{"formula": "unsupported (10-10)-oriented slab of 4 cation layers from the P-3m1 hexagonal polymorph of La2O3", "case": "indexed on a 3.9 × 3.9 × 6.1 Å cell, 2×1 cell, with 5 H2O taken up on each face per 48 Å² cell", "xc": "r2SCAN+rVV10", "remark": "not checked against measurements; sensitive to the arrangement of H", "unsigned vacuum potential jump ΔV_vac between opposite faces [eV]": 0.00}
{"formula": "amorphous mixed oxide of indium, gallium and zinc in the atomic proportions 2:3:1", "case": "O atom (neighbours Ga at 1.83 Å (which has 4 O), Ga at 1.86 Å (4 O), Ga at 1.92 Å (5 O)), defect-free, quenched sample 8", "xc": "r2SCAN meta-GGA", "remark": "not checked against measurements; a learned potential made the glass", "O 1s binding energy shift without final-state effects, relative to the O average in the defect-free film [eV]": 0.23}